Formula	Case	Theory	Remark	Result
Ni_3 on clean Ge(100)-p(2×2) with buckled dimers	energetically lowest form found, including reactive binding to the surface	DFT-PBEsol	the same calculation in r2SCAN+rVV10 missed its lab check; an atom lies within the surface; it reacts with the surface, and a lower structure may well be missing	average adatom–adatom binding energy per atom of the cluster, isolated-adatom reference (positive = attractive) -0.31 eV; E/atom above the bulk metal 0.14 eV
Ta5/Pt(111)	lowest-energy structure found, unreacted with the surface	r²SCAN+rVV10	this method missed its lab check; rests on an intact structure that is metastable against reacting with the surface; the program warned about an electronic state	average adatom–adatom binding energy per atom of the cluster, isolated-adatom reference (positive = attractive) -0.48 eV; energy cost of splitting off one atom as an isolated adatom -0.36 eV; E/atom above the bulk metal 0.47 eV; E_b = (E_slab + n E_atom − E_cluster/slab)/n 7.83 eV; E_frag (3 + 2 atoms, fragments adsorbed) 0.17 eV
Mg4 supported on 4H-SiC(0001) with one H bonded to every surface Si atom	lowest-energy structure found, unreacted with the surface	r²SCAN+rVV10	this method missed its lab check; a larger cell may hold a lower, longer shape	average adatom–adatom binding energy per atom of the cluster, isolated-adatom reference (positive = attractive) 0.42 eV; energy cost of splitting off one atom as an isolated adatom 0.96 eV; E/atom above the bulk metal 1.30 eV; E_b = (E_slab + n E_atom − E_cluster/slab)/n 0.52 eV; E_frag (2 + 2 atoms, fragments adsorbed) 1.34 eV
a 6-atom Ni cluster on bare TaC(100)	lowest form found, unreacted with the surface	r²SCAN+rVV10	this method missed its lab check	average adatom–adatom binding energy per atom of the cluster, isolated-adatom reference (positive = attractive) 0.80 eV; energy cost of splitting off one atom as an isolated adatom 0.90 eV; E/atom above the bulk metal 0.65 eV; E_b = (E_slab + n E_atom − E_cluster/slab)/n 4.20 eV; E_frag (4 + 2 atoms, fragments adsorbed) 0.49 eV; E_frag (3 + 3 atoms, fragments adsorbed) 0.74 eV
adsorbed Zn 2-mer on O-modified Mo(110) (2×1 adlayer, θ = 1/2, threefold-coordinated sites)	lowest-energy structure found, unreacted with the surface	r²SCAN+rVV10	this method missed its lab check	average adatom–adatom binding energy per atom of the cluster, isolated-adatom reference (positive = attractive) 0.20 eV; energy cost of splitting off one atom as an isolated adatom 0.40 eV; E/atom above the bulk metal 0.40 eV; E_b = (E_slab + n E_atom − E_cluster/slab)/n 1.29 eV
Re_5/α-cristobalite SiO2(101) with 4.9 single Si–OH groups per nm²	lowest-energy structure found, unreacted with the surface	r²SCAN+rVV10	this method missed its lab check; may include a change of the surface itself; rests on an intact structure that is metastable against reacting with the surface	average adatom–adatom binding energy per atom of the cluster, isolated-adatom reference (positive = attractive) 3.45 eV; energy cost of splitting off one atom as an isolated adatom 4.66 eV; E/atom above the bulk metal 4.08 eV; E_b = (E_slab + n E_atom − E_cluster/slab)/n 3.88 eV; E_frag (3 + 2 atoms, fragments adsorbed) 6.21 eV
Nb_5 on bare β-Mo2N-type tetragonal W2N(001)	lowest-energy structure found, unreacted with the surface	r²SCAN+rVV10	this method missed its lab check; rests on an intact structure that is metastable against reacting with the surface; the slab's magnetism may be an artefact; the surface is metastable, as it has a lower form	average adatom–adatom binding energy per atom of the cluster, isolated-adatom reference (positive = attractive) 0.68 eV; E/atom above the bulk metal 0.45 eV; E_b = (E_slab + n E_atom − E_cluster/slab)/n 6.31 eV; E_frag (3 + 2 atoms, fragments adsorbed) 1.69 eV
cluster of 2 Pt atoms on the clean (100) surface of distorted cubic TaN	lowest-energy structure found, unreacted with the surface	r²SCAN+rVV10	this method missed its lab check; rests on an intact structure that is metastable against reacting with the surface; the program warned about an electronic state; the slab's magnetism may be an artefact; a soft, vacancy-free slab, unlike the real crystal	average adatom–adatom binding energy per atom of the cluster, isolated-adatom reference (positive = attractive) 0.24 eV; energy cost of splitting off one atom as an isolated adatom 0.48 eV